Computed values

formula & symmetry & case & functional & result \\
\hline
LaBiMg6O9 & P21/m & - & r2SCAN meta-GGA & ΔH_f -2.75 eV per atom \\
V13In2 intermetallic & P4/mmm & - & r2SCAN meta-GGA & ΔH_f -0.01 eV per atom \\
Ba3SnS & Pnma & - & r2SCAN+rVV10 & elastic shear modulus 14 GPa; elastic modulus (E) 36 GPa \\
ReIrGa5Si & C2/m & - & r2SCAN meta-GGA & ΔH_f -0.24 eV per atom \\
barium silver thorium telluride (Ba2Ag2ThTe5) & C2/m & - & r2SCAN+rVV10 & cell volume per atom 34.0 Å^3/atom \\
NiTeO3 & Pnma & - & r2SCAN+U & ρ 6.63 g/cm³; E_hull (compound itself excluded from the hull) 44 meV per atom \\
strontium zinc oxide (SrZnO2) & Pnma & - & r2SCAN meta-GGA & minimum directional electron effective mass 0.31 m₀; maximum directional electron effective mass 0.39 m₀; energy separation to the next conduction band at the CBM 1.68 eV; smallest splitting between the lowest and next conduction bands near the conduction band minimum 1.27 eV; splitting between the spin-up and spin-down conduction band minima 0.00 eV; minimum eigenvalue of the hole effective-mass tensor 0.84 m₀ \\
CaTi4O8 & P-1 & (02-1) surface & r2SCAN+U+rVV10 & surface formation energy 0.99 J/m² \\